Sb2Se3 in Pnma, isolated sheet, 1 monolayer | HSE06@PBE | electron affinity (EA) 4.11 eV; vs measured: Sb2Se3 (Pnma): electron affinity 4.15 eV